| crystal | space group | case | functional | remark | result |
|---|---|---|---|---|---|
| Ba₃SnCl₂ | - | slab cut parallel to the (010) plane, approximately 10 Å thick, indexed in the unit cell of the ordered structure | DFT (PBEsol) | - | theoretical band gap 0.00 eV |
| monoclinic PtAgO₂ | P2/m, no. 10 | (001)-oriented surface, film 14.0 angstroms in thickness | DFT (r2SCAN) | - | mean distance to the nearest neighbour 2.041 Å; distance between the film's outermost nuclei 12.34 Å; shortest distance between two atoms 1.987 Å |
| hexagonal Hf₂ZnC | P6₃/mmc, no. 194 | - | PET-MAD-S 1.6 (machine-learned potential) | - | shear modulus (Hill average) 77.63 GPa; Young's modulus (Hill average) 192.0 GPa; elastic constant C11 273.3 GPa; elastic constant C12 64.59 GPa; elastic constant C13 59.60 GPa; elastic constant C33 193.4 GPa |
| Hf2NbVN4 | Cm | (010) surface, 6.2 Å film | SevenNet-l3i5 (machine-learned potential) | - | surface energy 2.16 J/m2 |
| trigonal PbCdSnS₃ | P3m1, no. 156 | (112̄0)-oriented surface, film 6.0 angstroms in thickness | sX-LDA | - | ionization energy 5.16 eV |
| monoclinic Y₂Pd₂Cu₃ | C2/m, no. 12 | (100)-oriented surface, film 13.3 angstroms in thickness | DFT (r2SCAN) | - | work function 3.33 eV |
| orthorhombic Mn₂Pt₆Ni | Fmmm, no. 69 | (001)-oriented surface, film 5.8 angstroms in thickness | DFT (r2SCAN) | not the ground state | surface energy 2.09 J/m2 |
| tetragonal InGaAl₂N₄ | I4̄2m, no. 121 | neutral vacancy on the Ga sublattice (V_Ga), periodic cell with 32 atoms | DFT (r2SCAN) | - | mean outward shift of the defect site's first shell of neighbours 0.203 Å; largest shift of a host atom 0.204 Å |
| rhombohedral Sn₃TiTe₈ | R3̄m, no. 166 | - | rev-vdW-DF2 | - | energy of formation -0.23 eV/atom |
| monoclinic Sc₄As₂SeS | P2/m, no. 10 | Br replacing S (Br_S), 1 of 4 replaced | hybrid DFT (HSE06) | doubtful: it includes the strain energy of another functional's geometry | substitution energy 1.99 eV |
| FeCo3Rh4As8 | Cm | - | DFT (r2SCAN) | - | theoretical band gap 0.00 eV |
| InGa3Al2As6 | P1 | Si substituting for As (site 6 of 6), 1 in 12 | rSCAN | doubtful: it includes the strain energy of another functional's geometry | substitution energy 2.14 eV |
| monoclinic Y₂InAlN₄ | Pm, no. 6 | neutral vacancy on the N sublattice (V_N) (site 4 of 4), periodic cell with 32 atoms | mBEEF | - | net spin moment of the cell 1 μB; largest spin moment on one atom 0.119 μB |
| trigonal HgP₂ | P3̄m1, no. 164 | - | r2SCAN+D3(BJ) | - | density of states within about 0.4 eV of the Fermi level 0.047 states/eV per atom |
| hexagonal Sr₃RhN₃ | P6₃/m, no. 176 | - | v2-sregTM | - | density of states within about 0.4 eV of the Fermi level 0.617 states/eV per atom |
| rhombohedral In₇P₆As | R3m, no. 160 | Cd replacing In (Cd_In) (site 2 of 7), 1 of 21 replaced | PET-OMat-S (machine-learned potential) | - | substitution energy 0.74 eV |